Computed values

r2SCAN+rVV10 gives Fm-3m KH(100) on Fm-3m MgO(100) a work of separation of 0.273 J/m², a shortest distance across of 2.30 Å and an interface dipole of -0.837 eV.
HSE06 with spin–orbit coupling gives the In0.5Al0.5P0.9375Sb0.0625–GaPSb (43.75% Sb) heterointerface on GaAs(001) an electron barrier from the first layer into the second of 0.153 eV, a hole barrier from the first layer into the second of -0.763 eV, a calculated first layer's gap of 1.95 eV and a calculated second layer's gap of 1.34 eV.
r2SCAN with HSE06 band edges predicts that the Mg/a-SiO2 interface (remark: a learned potential made the glass; doubtful) has a hole barrier of 5.87 eV.
r2SCAN+rVV10 with HSE06 band edges predicts that the P21/m PbTi3O7 (100)/Pm-3m SrTiO3 (110) heterojunction has a valence offset (film less substrate) of 0.830 eV and a conduction offset (film less substrate) of 0.781 eV.
r2SCAN+rVV10 predicts that the Ir (001)/BaO-terminated cubic perovskite-structured BaZrO3 (001) interface has a spacing of 2.34 Å.
r2SCAN+rVV10 gives P63/mmc Ti2GaC (0001)/C2/c Nb2O5 (100) a shortest distance across of 1.94 Å and an interface dipole of -0.242 eV.
r2SCAN+rVV10 with HSE06 band edges gives the I-42d CuInS2 (110)/P4/nmm BiOF (001) heterojunction a valence offset (film less substrate) of 2.67 eV and a conduction offset (film less substrate) of -0.346 eV.
r2SCAN+rVV10 gives R-3 Mo3Te4 (11-20)/Cmcm InI (010) a shortest distance across of 2.89 Å and an interface dipole of 0.514 eV.
r2SCAN+rVV10 predicts that C2/c MgGeO3 (110)/R-3m NaYS2 (10-11) has a work of separation of 0.952 J/m², a shortest distance across of 2.21 Å and an interface dipole of 0.295 eV.
r2SCAN with HSE06 band edges predicts that TiGe2 on BP(001) (remark: this method failed a lab check: a barrier's change between two contacts on one III–V crystal; this method failed a lab check: a barrier's change between two nitrides or other such compounds on Si or Ge) has an electron barrier of 1.00 eV and a hole barrier of 0.947 eV.
r2SCAN+rVV10 gives the SnSe2/PtTe2 vdW heterojunction (remark: unreliable, as it has next to no gap) a binding energy of 14.4 meV/Å², a spacing of 3.54 Å and an interface dipole of 0.370 eV.
r2SCAN+rVV10 predicts that Pm-3m CsAu (110)/Pm-3m BaSnO3 (110) has a work of separation of 1.10 J/m², a shortest distance across of 2.88 Å and an interface dipole of -2.07 eV.
r2SCAN+rVV10 predicts that Fd-3m LaRu2(100) on R3m NiS(11-20) has a work of separation of 3.26 J/m², a shortest distance across of 2.24 Å and a contact potential of -3.07 eV.
r2SCAN+rVV10 gives Fm-3m Ag (111)/R-3 La4Ti3O12 (0001) (remark: this method failed a lab check: work of separation) a work of separation of 0.768 J/m².
r2SCAN+rVV10 gives Cmcm ZrSi2 (010)/Fd-3m MgRh2O4 (100) (remark: this method failed a lab check: work of separation) a work of separation of 5.29 J/m².
r2SCAN+rVV10 gives P-6m2 InSe (0001)/I4/mmm Ba2ZrS4 (001) a work of separation of 0.309 J/m², a shortest distance across of 3.51 Å and an interface dipole of 0.350 eV.